First-principles data

| formula | case | method | remark | O 1s XPS binding energy shift (initial-state approximation) referenced to the mean of all O sites in the defect-free film [eV] | initial-state O 1s core-level binding energy shift relative to the same atom in the defect-free structure [eV] |
|---|---|---|---|---|---|
| amorphous In-Zn oxide (In:Zn = 2:1) | O atom (bonded to 2 In and 1 Zn; to 4 In without the defect; 3.01 Å from the defect) at interstitial H (charge -1; as H on metal; nearest metals In at 1.8 Å, In at 1.9 Å, In at 3.0 Å, In at 3.4 Å and Zn at 3.7 Å) | r2SCAN | not checked against measurements; a learned potential made the glass; usually not the lowest form at this charge; includes a lasting rearrangement of the glass; without the cell's charged background, about 0.2 eV higher per unit of positive charge; with the core hole its sign may differ | -0.30 | -0.39 |
| amorphous In-Ga-Zn-O (In:Ga:Zn = 5:1:6) | O atom (bonded to 1 In, 1 Ga and 2 Zn; 2.19 Å from the defect) at interstitial H (charge +1; as a hydroxyl; nearest metals Zn at 2.4 Å, Ga at 2.6 Å, Zn at 2.6 Å, Zn at 2.7 Å and In at 2.8 Å) | r2SCAN | not checked against measurements; a learned potential made the glass; without the cell's charged background, about 0.2 eV higher per unit of positive charge; with the core hole its sign may differ | 0.53 | 0.08 |
| amorphous In-Ga-Zn-O (In:Ga:Zn = 1:4:1) | O atom (bonded to 3 Ga; 3.48 Å from the defect) at interstitial H (charge -1; as a hydroxyl; nearest metals Ga at 2.4 Å, Ga at 2.5 Å, In at 2.5 Å, Ga at 3.3 Å and Ga at 3.5 Å) | r2SCAN | not checked against measurements; a learned potential made the glass; the structure isn't a minimum in HSE06; metals trap two of the electrons, and in HSE06 such forms are almost never as stable as charge +1; includes a lasting rearrangement of the glass; without the cell's charged background, about 0.2 eV higher per unit of positive charge; with the core hole its sign may differ | 0.35 | 0.29 |
| amorphous InGaZnO4 | O atom (bonded to 2 In and 1 Zn; 3.34 Å from the defect) at an O vacancy holding two H (charge 0; as one H on metal and a hydroxyl; the missing O was bonded to 3 In; nearest metals In at 2.0 Å, In at 2.2 Å, In at 2.3 Å, Zn at 3.0 Å and In at 3.2 Å) | r2SCAN | not checked against measurements; a learned potential made the glass; includes a lasting rearrangement of the glass; with the core hole its sign may differ | -0.52 | -0.01 |
| amorphous In-Ga-Zn-O (In:Ga:Zn = 1:3:2) | O atom (bonded to 1 In and 2 Zn; 2.23 Å from the defect) at interstitial H (charge -1; as a hydroxyl; nearest metals Ga at 2.4 Å, Ga at 2.7 Å, Ga at 2.7 Å, Zn at 2.7 Å and Zn at 2.7 Å) | r2SCAN | not checked against measurements; a learned potential made the glass; metals trap two of the electrons, and in HSE06 such forms are almost never as stable as charge +1; includes a lasting rearrangement of the glass; without the cell's charged background, about 0.2 eV higher per unit of positive charge; with the core hole its sign may differ | -0.05 | 0.20 |
| a-In-Zn-O (cation ratio In:Zn = 5:1) | O atom (bonded to 3 In and 1 Zn; 3.07 Å from the defect) at interstitial H (charge -1; as H on metal; nearest metals In at 1.9 Å, In at 2.0 Å, In at 2.8 Å, Zn at 3.0 Å and In at 3.2 Å) | r2SCAN | not checked against measurements; a learned potential made the glass; usually not the lowest form at this charge; includes a lasting rearrangement of the glass; without the cell's charged background, about 0.2 eV higher per unit of positive charge; with the core hole its sign may differ | -0.72 | -0.03 |
| amorphous In-Ga-Zn-O (In:Ga:Zn = 3:2:1) | O atom (bonded to 2 In and 2 Ga; 3.40 Å from the defect) at interstitial H (charge +1; as a hydroxyl; nearest metals Ga at 2.5 Å, In at 2.6 Å, In at 2.8 Å, In at 3.1 Å and In at 3.3 Å) | r2SCAN | not checked against measurements; a learned potential made the glass; without the cell's charged background, about 0.2 eV higher per unit of positive charge; with the core hole its sign may differ | 0.42 | 0.06 |
| a-Ga-Zn-O (cation ratio Ga:Zn = 1:2) | O atom (bonded to 1 Ga and 3 Zn; 2.91 Å from the defect) at an O vacancy with one H 2.1 Å away (charge +1; as H on metal; the missing O was bonded to 3 Ga; the metals nearest to the vacant site are Ga at 1.9 Å, Ga at 2.2 Å, Ga at 2.4 Å, Zn at 2.6 Å and Zn at 2.7 Å) | r2SCAN | not checked against measurements; a learned potential made the glass; without the cell's charged background, about 0.2 eV higher per unit of positive charge; with the core hole its sign may differ | 0.32 | 0.23 |